Compound & Space group & Case & Functional & Remark & Result \\
\hline
amorphous In-Ga-Zn oxide (In:Ga:Zn = 3:2:1) & - & O atom (bonded to 3 In and 1 Zn at 2.00 to 2.27 Å), defect-free, quenched sample 7 & LAK on r2SCAN geometries & such values missed their lab check; a learned potential made the glass; the sign means little, as η is near 1 & ¹⁷O quadrupole coupling C_Q (eQV_zz/h) 1.38 MHz \\
MgO(100) with 2 F substituted for each O at 11.4 per nm², from the bare surface & - & recoil ejection of MgF4 from the surface, recoil of 23.88 eV along the outward normal given to the entire MgF$_4$ group with the ligands it shares with neighbours, 1 Mg–F and 7 F–Mg surface bonds, Mg 0.45 Å beneath the top atom, cell area 1.41 nm², 0 K, one trajectory & r2SCAN molecular dynamics & the fragment may still share charge with the slab where its flight was stopped & net spin moment inside the atomic spheres of the MgF$_4$ at 7.95 fs 0.00 μ_B; net spin moment inside the atomic spheres of the MgF$_4$ at 15.8 fs 0.00 μ_B; net spin moment inside the atomic spheres of the MgF$_4$ at 24.54 fs 0.00 μ_B; net spin moment inside the atomic spheres of the MgF$_4$ at 34.27 fs 0.00 μ_B; net spin moment inside the atomic spheres of the MgF$_4$ at 44.66 fs 0.00 μ_B; net spin moment inside the atomic spheres of the MgF$_4$ at 57.92 fs 0.00 μ_B \\
gaseous GeF4(PMe3) & - & name: tetrafluoro(trimethylphosphine)germanium & G0W0@ωB97X-D3(BJ)//ωB97X-D3(BJ) & - & binding energy of occupied level 1, counted from the highest, with levels of like energy grouped 10.7 eV; binding energy of occupied level 2, counted from the highest, with levels of like energy grouped 13.4 eV; binding energy of occupied level 3, counted from the highest, with levels of like energy grouped 13.5 eV; binding energy of occupied level 4, counted from the highest, with levels of like energy grouped 14.1 eV; binding energy of occupied level 5, counted from the highest, with levels of like energy grouped 14.6 eV; binding energy of occupied level 6, counted from the highest, with levels of like energy grouped 15.0 eV \\
AlClF adsorbed on Al/Ru-terminated RuAl(110) & - & - & r2SCAN+rVV10//rev-vdW-DF2 & the same calculation in rev-vdW-DF2 missed its lab check; the slab's lower magnetic state isn't used & formation energy relative to Al(s), HCl(g), HF(g) and H$_2$(g) -4.30 eV \\
Si$_{0.5}$Ge$_{0.5}$(100)-(2×1), with one Cl on each dimer atom & - & etch step Cl(g) → Cl (on its neighbour Si), with the surface's Ge-Si parted (the first reaction of Cl• near the Ge-Si dimer bond of (*Si)2(*SiCl)GeCl), near the site: one Si atom starts bonded to Cl at 2.04, Ge at 2.38, Ge at 2.39, Ge at 2.46 Å, 1.22 nm² cell & HSE06-D3(BJ)//r2SCAN+rVV10 & not checked against measurements; a structure isn't fully relaxed; its electronic state is in doubt; one random arrangement of the alloy; without the halogen atom's spin-orbit coupling & reaction energy referenced to the separated reactants -1.52 eV \\
IGZO & P2/m, no. 10 & Tc substitutional on Ga, Ga and Zn ordered in rows, charge 0, spin 2, about Cs symmetry, nucleus: O with 1 Ga at 1.84 Å, 1 Zn at 1.99 Å and 1 Tc at 2.03 Å, 2.03 Å from the atom with the most spin, mean of 2 alike & HSE06 & - & isotropic part of the ¹⁷O hyperfine tensor -9.24 MHz; anisotropic part b of the ¹⁷O hyperfine interaction (A∥ = a$_{iso}$ + 2b) 1.12 MHz; ¹⁷O quadrupole coupling constant 4.02 MHz; EFG asymmetry parameter η 0.50; local spin population from Voronoi analysis 0.148 electrons; net s-electron spin within the atom's projector augmented-wave sphere 0.004 electrons \\
bare WC(0001), ending in W & - & ordered monolayer of the carboxylic acid C9H18O2 (R-COOH → RCOO* + ½ H2, R = octyl), 4.55 molecules per nm², 1 per cell & rev-vdW-DF2 & this kind of calculation missed its lab check; such changes were mostly too negative; a carboxylate has bent over, and binds through its carbon too & ΔWF upon coating -0.61 eV \\
oxygen vacancy in amorphous mixed In–Ga oxide, metal ratio In:Ga = 3:1 & - & mean across samples & HISS + transition-state theory with r2SCAN prefactors & a learned potential made the glass; not checked against measurements & lg(D / cm² s⁻¹) at 100 °C, Fermi level at E$_C$, with trapping at charge 0 -22.2; lg(D / cm² s⁻¹) at 200 °C, Fermi level at E$_C$, with trapping at charge 0 -17.7; lg(D / cm² s⁻¹) at 300 °C, Fermi level at E$_C$, with trapping at charge 0 -14.8 \\